{"compound": "hydroxylated (-111) facet of m-HfO2 bearing 2.3 terminal and 2.3 bridging OH groups plus 2.3 adsorbed H2O per nm²", "system": "surface Hf atom (bonded to 7 O, and to F of the adsorbate; 2.4 Å below the adsorbate-free surface's top heavy atom) beside reacted F2 (split into 2 × F (on Hf)), coverage 0.76 × 10¹⁴ cm⁻²", "method": "HSE06 ΔSCF on r2SCAN+rVV10 geometries", "remark": "its lab check passed, but had no case like this; other products may be lower; less sure for a transition metal in a compound", "binding energy offset of the hafnium 4f7/2 photoemission peak from the substrate's own peak [eV]": 0.31}